DFT results

ordered Hg0.375Cd0.625S0.875Se0.125 (P3m1, No. 156) by PET-MAD-S 1.6 (machine-learned potential) -> minimum optical phonon frequency ω_min at the Γ point (imaginary modes negative) 14.11 cm-1
Fe4CoAl2 (R-3m) by EAM (force field) -> minimum optical phonon frequency ω_min at the Γ point (imaginary modes negative) 150.1 cm-1
Cs3K2AgSb2 (R-3m, No. 166) by MACE-MPA-0 (machine-learned potential) -> minimum optical phonon frequency ω_min at the Γ point (imaginary modes negative) 29.98 cm-1
Li3AuI4 (Amm2, No. 38) by DFT-PBEsol -> minimum optical phonon frequency ω_min at the Γ point (imaginary modes negative) 14.41 cm-1, direction-averaged optical dielectric constant 4.328, static refractive index n(0) averaged over directions 2.080